Simulation summary

the tetragonal HgBeSe2 (103) surface (space group I-42d) was studied in r²SCAN+rVV10, where its surface energy equals 0.60 J/m2. Within r²SCAN+rVV10, monoclinic Hg4SiSe6 (space group Cc) is found to have a density of 7.46 g/cm³, an energy above competing phases of 6 meV/atom and a cohesive energy of 2.49 eV/atom. NaCaYCdF8 (space group I-4m2) was studied in DFT (r2SCAN), where its bulk modulus equals 87 GPa. Within hybrid DFT (HSE06), wurtz-kesterite Cu2ZnSiS4 is found to have a complexity factor of the holes in HSE06 of 1.3, a hole mass in HSE06, in the lightest direction of 1.19 mₑ, a hole mass in HSE06, in the heaviest direction of 1.82 mₑ, a least vertical distance from the holes' band to the next, near its edge, in HSE06 of 0.02 eV, an assured complexity factor of the holes in HSE06 of 1.2 and an assured density-of-states mass of the holes in HSE06 of 1.39 mₑ. The (10-14) surface of ScInSe2 (space group R-3m) (slab: large) was studied in the study of adsorption in HSE06 (starting from r²SCAN+rVV10's structures), where its adsorption energy of H by HSE06 equals 1.20 eV. orthorhombic AlSiCN (space group Pmn21) was studied in DFT (r2SCAN), where its density equals 3.24 g/cm³, its energy above competing phases equals 53 meV/atom and its cohesive energy equals 6.08 eV/atom. rhombohedral BaCu (space group R-3m) was studied in r²SCAN+rVV10, where its energy of formation equals -0.02 eV/atom. tetragonal Sr20Au7SbO32 (space group I-42m) was studied in r²SCANh (remark: the magnetic order is undecided), where its largest atomic moment equals 0.19 μB and its magnetisation equals 0.03 T. Within DFT (r2SCAN), monoclinic Cs3YTe3 (space group C2/m) is found to have an energy of formation of -1.46 eV/atom. trigonal Ba2SnTe3 (space group P-3m1) was studied in G0W0@r²SCAN (with r²SCAN's spin-orbit coupling added), where its calculated least direct gap by G0W0 with spin-orbit coupling equals 2.06 eV and its calculated excess of the least direct gap over the band gap by G0W0 with spin-orbit coupling equals 0.00 eV. the cubic CuAu7 (111) surface (space group Fm-3m) was studied in DFT (r2SCAN), where its surface energy equals 0.91 J/m2. Within PET-MAD, on structures that it relaxed and DFT didn't, the (011) surface of LaGaTe2 (space group P21/m) (remark: on (011), next to Ga, La and Te) is found to have a barrier to splitting gaseous H2 by a learned potential, which relaxed the structures of 0.87 eV, a barrier to splitting adsorbed H2 by a learned potential, which relaxed the structures of 1.01 eV, a transition-state energy for splitting H2 by a learned potential, which relaxed the structures of 0.87 eV and an energy of H2's fragments side by side by a learned potential, which relaxed the structures of 0.84 eV. Within DFT (r2SCAN), the orthorhombic ZrTiPd (010) surface (space group Amm2) is found to have a surface energy of 1.88 J/m2. P_i in rhombohedral CaGdO2 (space group R-3m) was studied in DFT (r2SCAN) (remark: with one O atom pushed out of its site), where its volume that one added P atom takes up equals 41.0 Å³. monoclinic ZnBeGe2N4 (space group Pc) was studied in hybrid DFT (HSE06), where its calculated least direct gap equals 3.93 eV. Within DFT (r2SCAN), the hexagonal Ti5Si3C (10-10) surface (space group P63/mcm) is found to have a surface energy of 2.14 J/m2.